Within PBE0-D3(BJ)//ωB97X-D3(BJ), gaseous CoH(CO)2 (name: dicarbonylhydridocobalt) (remark: the singlet is spin-contaminated, so the true gap may differ much) is found to have a relative electronic energy of the singlet (triplet = 0) of 0.41 eV.
gaseous TiCl(NMe2) (name: chloro(dimethylamido)titanium) was studied in ωB97M-V//ωB97X-D3(BJ) (remark: the singlet is spin-contaminated, so the true gap is probably about twice this), where its relative electronic energy of the singlet (triplet = 0) equals 0.31 eV.
gaseous Ru(allyl)⁺ (triplet, cation of: (allyl)ruthenium) was studied in ωB97M-V//ωB97X-D3(BJ) (remark: the singlet is spin-contaminated, so the true gap is probably about twice this), where its relative electronic energy of the singlet (triplet = 0) equals 0.37 eV.
gaseous TaOI2⁻ (triplet, anion of: diiodooxotantalum) was studied in r²SCAN-D4//ωB97X-D3(BJ) (remark: the singlet is spin-contaminated, so the true gap may differ much; a ground state's spin is unsure), where its relative electronic energy of the singlet (triplet = 0) equals 0.05 eV.
gaseous WO (name: tungsten monoxide) was studied in ωB97M-V//ωB97X-D3(BJ) (remark: the singlet is spin-contaminated, so the true gap is probably about twice this; a ground state's spin is unsure), where its relative electronic energy of the singlet (triplet = 0) equals 0.39 eV.
Within r²SCAN-D4//ωB97X-D3(BJ), gaseous IrF3Cl⁻ (triplet, anion of: chlorotrifluoroiridium) (remark: the singlet is spin-contaminated, so the true gap is probably about twice this) is found to have a relative electronic energy of the singlet (triplet = 0) of 0.33 eV.
Within ωB97M-V//ωB97X-D3(BJ), gaseous ZrF(NMe2) (name: (dimethylamido)fluorozirconium) (remark: the singlet is spin-contaminated, so the true gap may differ much; a ground state's spin is unsure) is found to have a relative electronic energy of the singlet (triplet = 0) of -0.04 eV.
gaseous RuH3⁺ (triplet, rearranged, cation of: ruthenium trihydride) was studied in r²SCAN-D4//ωB97X-D3(BJ) (remark: the singlet is spin-contaminated, so the true gap is probably about twice this), where its relative electronic energy of the singlet (triplet = 0) equals 0.26 eV.
Within ωB97M-V//ωB97X-D3(BJ), gaseous Ni(MeCp)⁻ (triplet, anion of: (methylcyclopentadienyl)nickel) (remark: the singlet is spin-contaminated, so the true gap is probably about twice this; a ground state's spin is unsure) is found to have a relative electronic energy of the singlet (triplet = 0) of 0.07 eV.
Within B2GP-PLYP-D3(BJ)//ωB97X-D3(BJ), gaseous GaS⁺ (triplet, cation of: gallium monosulfide) (remark: the singlet is spin-contaminated, so the true gap is probably about twice this) is found to have a relative electronic energy of the singlet (triplet = 0) of 0.44 eV.
Within r²SCAN-D4//ωB97X-D3(BJ), gaseous W(O)H2 (name: dihydridooxotungsten) (remark: the singlet is spin-contaminated, so the true gap is probably about twice this) is found to have a relative electronic energy of the singlet (triplet = 0) of 0.19 eV.
Within PBE0-D3(BJ)//ωB97X-D3(BJ), gaseous ZrH2F⁻ (triplet, anion of: fluorodihydridozirconium) (remark: the singlet is spin-contaminated, so the true gap may differ much; a ground state's spin is unsure) is found to have a relative electronic energy of the singlet (triplet = 0) of 0.07 eV.
gaseous Nb(NMe2)2⁻ (triplet, anion of: bis(dimethylamido)niobium) was studied in PBE0-D3(BJ)//ωB97X-D3(BJ) (remark: the singlet is spin-contaminated, so the true gap is probably about twice this), where its relative electronic energy of the singlet (triplet = 0) equals 0.29 eV.
Within PBE0-D3(BJ)//ωB97X-D3(BJ), gaseous HfI⁻ (triplet, anion of: hafnium monoiodide) (remark: the singlet is spin-contaminated, so the true gap is probably about twice this) is found to have a relative electronic energy of the singlet (triplet = 0) of 0.25 eV.
gaseous Ta(NMe2) (name: (dimethylamido)tantalum) was studied in PBE0-D3(BJ)//ωB97X-D3(BJ) (remark: the singlet is spin-contaminated, so the true gap is probably about twice this), where its relative electronic energy of the singlet (triplet = 0) equals 0.33 eV.
Within PBE0-D3(BJ)//ωB97X-D3(BJ), gaseous Hf(OH)⁻ (triplet, anion of: hydroxohafnium) (remark: the singlet is spin-contaminated, so the true gap is probably about twice this; more diffuse functions might bind the anion more; the ion is at best metastable) is found to have a relative electronic energy of the singlet (triplet = 0) of 0.10 eV.
gaseous NiCl2(NHMe2) (name: dichloro(dimethylamine)nickel) was studied in PBE0-D3(BJ)//ωB97X-D3(BJ) (remark: the singlet is spin-contaminated, so the true gap may differ much), where its relative electronic energy of the singlet (triplet = 0) equals 0.40 eV.
Within B2GP-PLYP-D3(BJ)//ωB97X-D3(BJ), gaseous IrF5 (name: iridium pentafluoride) (remark: the singlet is spin-contaminated, so the true gap is probably about twice this) is found to have a relative electronic energy of the singlet (triplet = 0) of 0.29 eV.
gaseous FeCp(CO)2⁺ (triplet, cation of: dicarbonyl(cyclopentadienyl)iron) was studied in B2GP-PLYP-D3(BJ)//ωB97X-D3(BJ) (remark: the singlet is spin-contaminated, so the true gap may differ much), where its relative electronic energy of the singlet (triplet = 0) equals 0.40 eV.
Within r²SCAN-D4//ωB97X-D3(BJ), gaseous CoI(CO)3 (name: tricarbonyliodocobalt) (remark: a ground state's spin is unsure) is found to have a relative electronic energy of the singlet (triplet = 0) of 0.16 eV.
Within r²SCAN-D4//ωB97X-D3(BJ), gaseous TaCl(OMe)⁺ (triplet, cation of: chloro(methoxo)tantalum) (remark: the singlet is spin-contaminated, so the true gap is probably about twice this) is found to have a relative electronic energy of the singlet (triplet = 0) of 0.13 eV.
gaseous Co(allyl)(CO) (name: (allyl)(carbonyl)cobalt) was studied in PBE0-D3(BJ)//ωB97X-D3(BJ) (remark: the singlet is spin-contaminated, so the true gap is probably about twice this), where its relative electronic energy of the singlet (triplet = 0) equals 0.45 eV.
gaseous TiCp(OH)2⁻ (triplet, anion of: (cyclopentadienyl)dihydroxotitanium) was studied in B2GP-PLYP-D3(BJ)//ωB97X-D3(BJ) (remark: the singlet is spin-contaminated, so the true gap may differ much; a ground state's spin is unsure), where its relative electronic energy of the singlet (triplet = 0) equals 0.15 eV.
Within B2GP-PLYP-D3(BJ)//ωB97X-D3(BJ), gaseous PdOBr⁻ (triplet, anion of: bromooxopalladium) (remark: the singlet is spin-contaminated, so the true gap is probably about twice this) is found to have a relative electronic energy of the singlet (triplet = 0) of 0.85 eV.
gaseous PS⁻ (triplet, anion of: phosphorus monosulfide) was studied in ωB97M-V//ωB97X-D3(BJ) (remark: the singlet is spin-contaminated, so the true gap is probably about twice this), where its relative electronic energy of the singlet (triplet = 0) equals 0.25 eV.
Within B2GP-PLYP-D3(BJ)//ωB97X-D3(BJ), gaseous SbOF2⁺ (triplet, cation of: difluorooxoantimony) (remark: a ground state's spin is unsure) is found to have a relative electronic energy of the singlet (triplet = 0) of -0.13 eV.
Within B2GP-PLYP-D3(BJ)//ωB97X-D3(BJ), gaseous MoI3⁺ (triplet, cation of: molybdenum triiodide) (remark: the singlet is spin-contaminated, so the true gap may differ much) is found to have a relative electronic energy of the singlet (triplet = 0) of 0.23 eV.
Within B2GP-PLYP-D3(BJ)//ωB97X-D3(BJ), gaseous WCpH2⁻ (triplet, anion of: (cyclopentadienyl)dihydridotungsten) (remark: the singlet is spin-contaminated, so the true gap may differ much) is found to have a relative electronic energy of the singlet (triplet = 0) of 0.19 eV.
gaseous NiCl2(thf) (name: dichloro(tetrahydrofuran)nickel) was studied in B2GP-PLYP-D3(BJ)//ωB97X-D3(BJ) (remark: the singlet is spin-contaminated, so the true gap is probably about twice this), where its relative electronic energy of the singlet (triplet = 0) equals 0.68 eV.
gaseous In(PH3)⁻ (triplet, anion of: (phosphine)indium) was studied in B2GP-PLYP-D3(BJ)//ωB97X-D3(BJ) (remark: the singlet is spin-contaminated, so the true gap is probably about twice this), where its relative electronic energy of the singlet (triplet = 0) equals 0.12 eV.
gaseous MoHCl4⁻ (triplet, anion of: tetrachlorohydridomolybdenum) was studied in B2GP-PLYP-D3(BJ)//ωB97X-D3(BJ) (remark: the singlet is spin-contaminated, so the true gap is probably about twice this), where its relative electronic energy of the singlet (triplet = 0) equals 0.37 eV.
gaseous Zr(MeCp)Me (name: methyl(methylcyclopentadienyl)zirconium) was studied in PBE0-D3(BJ)//ωB97X-D3(BJ) (remark: the singlet is spin-contaminated, so the true gap is probably about twice this), where its relative electronic energy of the singlet (triplet = 0) equals 0.14 eV.